DFT results

formula & symmetry & experiment & theory & density of states within about 0.2 eV of the Fermi energy [states/eV per atom] & spin polarisation near the Fermi level [%] & largest atomic spin magnetic moment [μB] \\
\hline
hcp cobalt metal & P63/mmc, No. 194 & ordered moment 1.72 μB (for Co, 0 K, neutron diffraction) & vdW-DF & 0.942 & -68.25 & 1.608 \\